According to rev-vdW-DF2, the reaction CoCp(CO)2* → Co(cyclo[CCHCHCHCH])(CO)2* + H* on Al/Co-terminated CoAl(110) (remark: this method missed its lab check; it probably has a faster way to split) has an E_TS − E(gas-phase reactant) of -2.65 eV.
At the RPBE//rev-vdW-DF2 level, N2H4* → NH2NH* + H* on Mo(110) precovered with 1.7 (CH3)3CN/nm² (slab area 1.75 × 10⁻¹⁴ cm² per cell) (remark: any barrier to entering the layer is left out) shows an E_TS − E(gas-phase reactant) of -0.13 eV.
At the optB88-vdW//rev-vdW-DF2 level, SiH3OH(ads) → SiH3(ads) + OH(ads) on Ru(0001) (remark: the same calculation in rev-vdW-DF2 missed its lab check; it probably has a faster way to split; only an estimate, as no saddle converged; a reactant or product has no intact minimum) shows an E_TS − E(gas-phase reactant) of -1.53 eV.
According to rev-vdW-DF2, the reaction Rh(cod)(Cp)* → Rh(cod)* + (Cp)* on Rh(111) precovered with 5.1 O per nm² (1.57 nm² cell, cod: 1,5-cyclooctadiene) (remark: this method missed its lab check on clean surfaces' barriers; any barrier to entering the layer is left out; the saddle is mainly another motion than the bond's breaking) has an E_TS − E(gas-phase reactant) of -0.96 eV.
According to RPBE//rev-vdW-DF2, SiCl3I* → SiCl3* + I* on the Si-terminated C54-TiSi2(111) surface has an E_TS − E(gas-phase reactant) of 0.70 eV.
At the RPBE//rev-vdW-DF2 level, the reaction Al(CH3)2Cl* → Al(CH3)2* + Cl* on Ni(111) (remark: the path may not begin at the reactant's pose; it probably has a faster way to split; the top lies below the separated reactants or products) shows an E_TS − E(gas-phase reactant) of -0.19 eV.
At the optB88-vdW//rev-vdW-DF2 level, the reaction AlH2I* → AlHI* + H* on Al/Ir-terminated IrAl(110) (remark: the same calculation in rev-vdW-DF2 missed its lab check) shows an E_TS − E(gas-phase reactant) of -3.37 eV.
At the rev-vdW-DF2 level, the dissociation of adsorbed ScCl3 into adsorbed ScCl2 and Cl on Al/Sc-terminated Al3Sc(111) with 16.4 preadsorbed Al atoms per nm² (slab area 1.16 × 10⁻¹⁴ cm² per cell) (remark: this method missed its lab check on clean surfaces' barriers; the barrier may be too high, as the path starts above the reactants' lowest state; the surface itself rearranges; the layer rearranges into a lower form than its reference) shows an E_TS − E(gas-phase reactant) of -1.73 eV and a change in transition-state energy from the clean surface, with both energies relative to the gas of 0.55 eV.
At the RPBE//rev-vdW-DF2 level, the surface dissociation step CH3CH(CH3)NC(CH3)NC(CH3)CH3* + * → CH3CH(CH3)NC(CH3)NC(CH2)CH3* + H* on Al/Ni-terminated NiAl(110) shows an E_TS − E(gas-phase reactant) of 1.20 eV.
According to RPBE//rev-vdW-DF2, the reaction Pt(CH3)3(Cp)* → Pt(CH3)3* + (Cp)* on Si-terminated PtSi(011) (axes b < a < c) (remark: the path may rise further; only an estimate, as no saddle converged) has an E_TS − E(gas-phase reactant) of 0.83 eV.
At the rev-vdW-DF2 level, the reaction Al(CH3CH(CH2)CH3)3* → Al(CH3CH(CH2)CH3)2* + CH3CH(CH2)CH3* on Al-terminated θ-CuAl2(001) precovered with 1.1 acac per nm² (1.83 nm² cell, acac: acetylacetonate) (remark: this method missed its lab check on clean surfaces' barriers; the barrier may be too high, as the path starts above the reactants' lowest state; the layer rearranges into a higher form than its reference, and a lower one may exist) shows an E_TS − E(gas-phase reactant) of -1.05 eV.
According to RPBE//rev-vdW-DF2, the reaction Si2H6* → 2 SiH3* on Si-terminated IrSi(011) (axes b < a < c) (remark: it probably has a faster way to split; only an estimate, as no saddle converged; further bonds break past the saddle) has an E_TS − E(gas-phase reactant) of 1.04 eV.